Simulation summary

| crystal | symmetry | system | theory | average outward displacement of the defect's nearest neighbors [Å] | largest displacement magnitude among host-lattice atoms [Å] |
|---|---|---|---|---|---|
| AgCa₄Pd | P4/mmm | neutral Ag_Pd center, supercell size: 24 atoms | r2SCAN | 0.085 | 0.086 |
| HfNbO₈Ti₂ | Pmm2 | neutral V_O center (site 6 of 8), supercell size: 24 atoms | r2SCAN | -0.007 | 0.106 |
| Au₂SbSr₂ | C2/m | neutral V_Sb center, supercell size: 30 atoms | r2SCAN | -0.103 | 0.175 |
| In₂RhY₆ | P6̄2m | neutral V_Y center (13-fold site), supercell size: 27 atoms | r2SCAN | 0.019 | 0.390 |
| ordered ZnS₀.₁₂₅Se₀.₅Te₀.₃₇₅ | Pm | neutral V_Te center (site 2 of 3), supercell size: 32 atoms | r2SCAN | -0.112 | 0.809 |
| Li₂MnS₄Sc | P2/m | neutral V_S center (next to 3 Li, 2 Mn and 1 Sc), supercell size: 32 atoms | r2SCAN | 0.226 | 0.353 |
| BrClSr | Pm | neutral V_Br center (3-fold site), supercell size: 24 atoms | r2SCAN | -0.054 | 0.094 |
| gadolinium iridate (Gd₂Ir₂O₇) | Fd3̄m | neutral V_Ir center, supercell size: 44 atoms | PBEsol | 0.233 | 0.283 |